First-principles data

Q: What does r²SCAN give for W4CoSi2 (Cmmm)?
A: The formation energy is -0.10 eV atom⁻¹.

Task: estimate the r²SCAN result for Au2IrTi2 (I4/mmm, tetragonal).
Answer: formation energy -0.61 eV atom⁻¹

Q: What does LDA give for RuMo2B2 (P4/mbm, tetragonal)?
A: The formation energy is -0.34 eV atom⁻¹.

Task: estimate the r²SCAN result for vanadyl arsenate (P4/n, tetragonal).
Answer: formation energy -1.86 eV atom⁻¹

Q: What does r2SCAN+rVV10 give for SnGe2I6 (Fdd2, orthorhombic)?
A: The formation energy is -0.36 eV atom⁻¹.

Q: What does r²SCAN give for ZnRh2Te (P4/nmm, tetragonal)?
A: The formation energy is -0.39 eV atom⁻¹.

Q: What does r²SCAN give for InSc3K2Se6 (C2/m, monoclinic)?
A: The formation energy is -1.71 eV atom⁻¹.

Task: estimate the r²SCAN result for pyrite-type gold diantimonide.
Answer: formation energy -0.06 eV atom⁻¹
Experiment gives it a formation enthalpy of -19.5 kJ/mol (298 K).

Q: What does r²SCAN give for AlB2-type yttrium disilicide?
A: The formation energy is -0.55 eV atom⁻¹.

Task: estimate the r²SCAN result for Cm3O (P6322, hexagonal).
Answer: formation energy -1.36 eV atom⁻¹

Q: What does r²SCAN give for CsTiNb2W8Si22N44 (Pm)?
A: The formation energy is -1.14 eV atom⁻¹.

Task: estimate the r²SCAN result for CuIrNi6 (Fm-3m, cubic).
Answer: formation energy 0.02 eV atom⁻¹

Q: What does r2SCAN+rVV10 give for Cd4S3Br2 (I-4m2, tetragonal)?
A: The formation energy is -0.85 eV atom⁻¹.

Task: estimate the HSE06 result for zinc-blende cadmium telluride.
Answer: formation energy -0.59 eV atom⁻¹
In the lab, it shows a formation enthalpy of -93 kJ/mol.

Q: What does PBEsol give for Hf3RbN4 (R3m, rhombohedral)?
A: The formation energy is -1.44 eV atom⁻¹.

Q: What does r²SCAN give for PtBiTe (P-3m1, trigonal)?
A: The formation energy is -0.34 eV atom⁻¹.